Simulation summary

DFT (LDA) predicts that the S(i)⁰ defect in Ni6AgS8 (R-3, no. 148) (30-atom host supercell, chemical potentials taken from the elemental phases) (remark: doubtful: it includes the strain energy of another functional's geometry) has a formation energy of 0.4 eV.

WC gives a neutral O interstitial in Y2In5Sn (Pbam) (32-atom cell, from the pure elements) (remark: doubtful: it includes the strain energy of another functional's geometry) a formation energy of -2.5 eV.

PET-OMAD-S (machine-learned potential) gives the V(In)⁰ defect (site 1 of 5) in In5GaP4Sb2 (Cm, no. 8) (36-atom host supercell, chemical potentials taken from the elemental phases) a formation energy of 1.5 eV.

DFT-HSE06 gives the V(Pd)⁰ defect (site 3 of 3) in Sr2CaPd4Sb3 (P-4m2, no. 115) (30-atom host supercell, chemical potentials taken from the elemental phases) (remark: doubtful: it includes the strain energy of another functional's geometry) a formation energy of 1.2 eV.

DFT-r2SCAN gives the Zn(Ni)⁰ defect (site 1 of 2) in TaNi6Zn (P-6m2, no. 187) (24-atom host supercell, chemical potentials taken from the elemental phases) a formation energy of 0.1 eV.

SevenNet-l3i5 (machine-learned potential) gives the Vac(Ir)⁰ defect in VMnIr2 (P4/mmm, no. 123) (32-atom host supercell, chemical potentials taken from the elemental phases) a formation energy of 2.5 eV.

DFT-r2SCAN gives the Ti(i)⁰ defect in Ti3N (R-3c, no. 167) (in the titanium-rich limit, using a cell of 32 atoms) a formation energy of 4.2 eV.

DFT-HSE06 predicts that the V(Sb)⁰ defect in Sr2Au2Sb (C2/m, no. 12) (30-atom host supercell, chemical potentials taken from the elemental phases) (remark: doubtful: it includes the strain energy of another functional's geometry) has a formation energy of 2.1 eV.

r2SCAN+SOC predicts that the Ga(Au)⁰ defect (5-fold site) in Ba2Au3AgGa4 (P-4m2, no. 115) (30-atom host supercell, chemical potentials taken from the elemental phases) (remark: doubtful: it includes the strain energy of another functional's geometry) has a formation energy of 0.4 eV.

r2SCAN+D3(BJ)-ATM predicts that the V(Cu)⁰ defect in a sheet of Cu2SnCl6 (36-atom host supercell, chemical potentials taken from the elemental phases) (remark: doubtful: it includes the strain energy of another functional's geometry) has a formation energy of 0.0 eV.

DFT (LDA) gives the Al(i)⁰ defect in Ga2Al3BAs6 (Cm, no. 8) (72-atom host supercell, chemical potentials taken from the elemental phases) (remark: doubtful: it includes the strain energy of another functional's geometry) a formation energy of 1.2 eV.

PET-OMAD-S (machine-learned potential) gives the V(Sn)⁰ defect (site 2 of 2) in Y8Sn5Bi (I-4, no. 82) (28-atom host supercell, chemical potentials taken from the elemental phases) a formation energy of 3.0 eV.

r2SCAN+rVV10 predicts that the Pt(Ni)⁰ defect (next to 5 Ni, 5 Pd and 1 Pt) in PtPdNi3 (C2/m, no. 12) (30-atom host supercell, chemical potentials taken from the elemental phases) (remark: doubtful: it includes the strain energy of another functional's geometry) has a formation energy of -0.3 eV.

rVV10 predicts that the Ga(In)⁰ defect (site 1 of 3) in In3Ga3SeTe5 (Cm, no. 8) (36-atom host supercell, chemical potentials taken from the elemental phases) has a formation energy of -0.1 eV.

DFT-PBEsol gives the O(i)⁰ defect in ordered Mg0.25Cd0.75Te (I-42m, no. 121) (40-atom host supercell, chemical potentials taken from the elemental phases) a formation energy of -0.9 eV.

PET-OMat-S (machine-learned potential) gives the Ag(Pd)⁰ defect (site 2 of 5) in MnPd14Ag (P4/mmm, no. 123) (32-atom host supercell, chemical potentials taken from the elemental phases) a formation energy of -0.2 eV.